DFT results

compound, symmetry, system, theory, remark, result
wurtzite GaN, P63mc, "Ir on Ga's site, in its lowest form at each charge", hybrid DFT (HSE06), a doubtful electronic state; it may have changed its form; not checked against measurements, "CTL (+1/0) referenced to the valence band edge, -2% in-plane biaxial strain on (001) 1.908 eV"
α-Al₂O₃, "R-3c, rhombohedral", "Ge-O pair (Ge_Al–Oᵢ), lowest-energy structure taken separately for each charge", hybrid DFT (HSE06), the pair may not be bound; it may have changed its form; not checked against measurements, "CTL (+1/-1) referenced to the valence band edge, -2% in-plane biaxial strain on (001) 3.821 eV"
monoclinic ZrO2, P21/c, "C on O's site next to La on Zr's site, in its lowest form at each charge", hybrid DFT (HSE06), the supercell may bias an open shell's anisotropy; it may have changed its form; not checked against measurements, "CTL (0/-1) referenced to the valence band edge, -2% in-plane biaxial strain on (001) 3.522 eV"